Computed values

r2SCAN gives a (110)-oriented surface of MgO (slab thickness = 9.0 Å) (remark: doubtful: it includes the strain energy of another functional's geometry) a surface formation energy of 2.5 J/m2. In the lab, MgO (Fm-3m) shows a mean surface energy of 1 J/m² (298 K).

LDA gives the (11-20) surface of YAl2Ge2 (P-3m1) (8.5 Å film) (remark: doubtful: it includes the strain energy of another functional's geometry) a surface formation energy of 1.2 J/m2.

PBE predicts that the (110) surface of NiAg3 (P4/mmm) (6.0 Å film) (remark: doubtful: it includes the strain energy of another functional's geometry) has a surface formation energy of 1.0 J/m2.

PBEsol predicts that a (010)-oriented surface of cotunnite SrF2 (slab thickness = 3.8 Å) has a surface formation energy of 0.4 J/m2. Experiment gives SrF2 (fluorite, Fm-3m) a surface energy of 0.26 J/m² (controlled cleavage).

PBEsol gives the (110) surface of TaNiSi (F-43m) (7.9 Å film) a surface formation energy of 2.1 J/m2.

PET-OMAD-S (machine-learned potential) predicts that the (11-20) surface of In2NSb (R3m) (5.8 Å film) has a surface formation energy of 0.4 J/m2.

PET-OMat-S (machine-learned potential) predicts that a (110)-oriented surface of rock salt InSe (Fm-3m) (slab thickness = 4.2 Å) has a surface formation energy of 0.2 J/m2.

revPBE gives a (11-20)-oriented surface of Si2CGe (R3m) (slab thickness = 5.3 Å) (remark: doubtful: it includes the strain energy of another functional's geometry) a surface formation energy of 1.1 J/m2.